First-principles data

Na<sub>3</sub>PaSe<sub>4</sub> (Cmmm, No. 65) by r2SCAN+rVV10 → hole effective mass along [010] 2.4 m_0, a-axis hole mass m<sub>h</sub>,a 2.8 m_0, m*<sub>h</sub>,∥c 3.1 m_0
RbLiUBr<sub>5</sub> (C2/c, No. 15) by r2SCAN+U → m*<sub>h</sub>,∥c 8.5 m_0
Tl<sub>2</sub>SnGeCl<sub>6</sub> (Cm, No. 8) by r2SCAN+rVV10 → hole effective mass at 7° from the c axis 0.70 m_0, hole effective mass along [010] 1.2 m_0, hole effective mass at 7° from the a* axis 8.0 m_0
TlAg2InCl6 (R3) by r2SCAN+rVV10 → m* of holes parallel to the (001) plane 2.1 m_0, m*<sub>h</sub>,∥c 1.5 m_0
C<sub>4</sub>H<sub>4</sub>ILiO<sub>5</sub> (P2<sub>1</sub>/c, No. 14) by r2SCAN+rVV10 → a-axis hole mass m<sub>h</sub>,a 1.3 m_0, hole effective mass along [010] 5.8 m_0
Cs2U3O8(TeO3)2 (P-1) by r²SCAN → hole effective mass m<sub>h</sub>* at 21° to the [1−10] axis 4.7 m_0, hole effective mass m<sub>h</sub>* at 16° to the [110] axis 8.1 m_0, m<sub>h</sub>* (13° from c*) 11 m_0
PbLaO2(NO3) (Cm) by r2SCAN+rVV10 → hole effective mass at 6° from the c axis 1.6 m_0, hole effective mass along [010] 1.8 m_0, hole effective mass at 6° from the a* axis 14 m_0
CsSrVSe4 (P21/m) by r2SCAN+rVV10 → hole effective mass along [010] 0.43 m_0, a-axis hole mass m<sub>h</sub>,a 2.9 m_0, hole effective mass perpendicular to the ab plane 34 m_0
RbTl<sub>2</sub>BSe<sub>3</sub> (P2<sub>1</sub>/m, No. 11) by r2SCAN+rVV10 → hole effective mass m<sub>h</sub>* at 14° to the [10−1] axis 0.31 m_0, hole effective mass along [010] 0.96 m_0, hole effective mass at 23° from the a* axis 2.9 m_0
barium monoferrite (BaFe<sub>2</sub>S<sub>4</sub>) (I4/m, No. 87) by r²SCAN → m* of holes parallel to the (001) plane 5.4 m_0, m*<sub>h</sub>,∥c 0.77 m_0
SrPbSe<sub>2</sub> (P4/mmm, No. 123) by r2SCAN+rVV10 → m* of holes parallel to the (001) plane 0.17 m_0, m*<sub>h</sub>,∥c 0.22 m_0
C<sub>12</sub>H<sub>20</sub>O<sub>2</sub> (P2<sub>1</sub>, No. 4) by r2SCAN+rVV10 → hole effective mass along [010] 5.3 m_0, hole effective mass m<sub>h</sub>* at 3° from [100] 6.7 m_0
K2AtCl (R-3m) by r2SCAN+rVV10 → m* of holes parallel to the (001) plane 1.4 m_0
CrAmO6 (C2) by r2SCAN+rVV10 → a-axis hole mass m<sub>h</sub>,a 3.8 m_0, hole effective mass along [010] 7.0 m_0, hole effective mass perpendicular to the ab plane 17 m_0
Na<sub>4</sub>CrV<sub>3</sub>O<sub>8</sub> (C2/m, No. 12) by r2SCAN+U → hole effective mass m<sub>h</sub>* at 8° from [100] 1.8 m_0, hole effective mass along [010] 4.9 m_0, m<sub>h</sub>* (8° from c*) 12 m_0
RbNa<sub>2</sub>LiF<sub>4</sub> (Cmcm, No. 63) by r²SCAN → a-axis hole mass m<sub>h</sub>,a 6.7 m_0, m*<sub>h</sub>,∥c 25 m_0, hole effective mass along [010] 48 m_0
TlZrS<sub>2</sub>F (P2<sub>1</sub>/m, No. 11) by r²SCAN → m*<sub>h</sub>,∥c 0.29 m_0, hole effective mass along [010] 1.0 m_0, effective hole mass m<sub>h</sub> along the reciprocal axis a* 9.5 m_0
Sr3ScRhO6 (R-3c) by r²SCAN → m* of holes parallel to the (001) plane 5.1 m_0, m*<sub>h</sub>,∥c 1.4 m_0
NaAgSn<sub>2</sub>Cl<sub>6</sub> (R3, No. 146) by r2SCAN+rVV10 → m* of holes parallel to the (001) plane 3.1 m_0, m*<sub>h</sub>,∥c 4.5 m_0
Fr<sub>2</sub>Li<sub>2</sub>HfTe<sub>4</sub> (C222, No. 21) by r2SCAN+rVV10 → hole effective mass along [010] 0.68 m_0, m*<sub>h</sub>,∥c 0.78 m_0, a-axis hole mass m<sub>h</sub>,a 1.1 m_0
Sc<sub>2</sub>SiO<sub>4</sub>(CO<sub>3</sub>) (P-1, No. 2) by r²SCAN → hole effective mass m<sub>h</sub>* at 25° to the [110] axis 3.0 m_0, hole effective mass at 17° from the c axis 11 m_0, hole effective mass m<sub>h</sub>* at 8° to the [1−10] axis 19 m_0
TlH2SCl (Pmma) by r2SCAN+rVV10 → a-axis hole mass m<sub>h</sub>,a 0.37 m_0, hole effective mass along [010] 0.45 m_0, m*<sub>h</sub>,∥c 2.1 m_0
Ge<sub>3</sub>(BF<sub>4</sub>)F<sub>5</sub> (P2<sub>1</sub>/c, No. 14) by r2SCAN+rVV10 → m<sub>h</sub>* (3° from c*) 4.2 m_0, hole effective mass m<sub>h</sub>* at 3° from [100] 12 m_0, hole effective mass along [010] 16 m_0
CsKRhCl<sub>6</sub> (P312, No. 149) by r2SCAN+rVV10 → m* of holes parallel to the (001) plane 30 m_0, m*<sub>h</sub>,∥c 20 m_0
CsInCl<sub>4</sub> (I4<sub>1</sub>/a, No. 88) by r2SCAN+rVV10 → m* of holes parallel to the (001) plane 10 m_0, m*<sub>h</sub>,∥c 43 m_0
RbGe3As3 (Pnma) by r2SCAN+rVV10 → m*<sub>h</sub>,∥c 0.60 m_0, hole effective mass along [010] 0.68 m_0, a-axis hole mass m<sub>h</sub>,a 2.0 m_0
Ra<sub>2</sub>AcSbO<sub>6</sub> (R-3, No. 148) by r²SCAN → m* of holes parallel to the (001) plane 5.6 m_0, m*<sub>h</sub>,∥c 5.4 m_0
C<sub>2</sub>H<sub>12</sub>Cl<sub>6</sub>N<sub>6</sub>Sn (C2/c, No. 15) by r2SCAN+rVV10 → hole effective mass m<sub>h</sub>* at 3° from [100] 4.5 m_0, hole effective mass along [010] 9.3 m_0, m<sub>h</sub>* (3° from c*) 37 m_0
Li<sub>3</sub>Tl<sub>3</sub>CrBr<sub>8</sub> (C2/m, No. 12) by r2SCAN+U+rVV10 → a-axis hole mass m<sub>h</sub>,a 1.8 m_0, hole effective mass along [010] 6.8 m_0, hole effective mass perpendicular to the ab plane 17 m_0
C<sub>16</sub>H<sub>20</sub>N<sub>2</sub> (P2<sub>1</sub>/c, No. 14) by r2SCAN+rVV10 → effective hole mass m<sub>h</sub> along the reciprocal axis a* 1.9 m_0, hole effective mass along [010] 5.3 m_0, m*<sub>h</sub>,∥c 6.9 m_0
Fr<sub>2</sub>NiSe<sub>2</sub> (Immm, No. 71) by r2SCAN+rVV10 → hole effective mass along [010] 1.2 m_0, a-axis hole mass m<sub>h</sub>,a 1.7 m_0, m*<sub>h</sub>,∥c 2.1 m_0
K<sub>4</sub>P<sub>2</sub>S<sub>6</sub>·4H<sub>2</sub>O (P2<sub>1</sub>/c, No. 14) by r²SCAN → hole effective mass along [010] 2.9 m_0, hole effective mass at 7° from the a* axis 3.2 m_0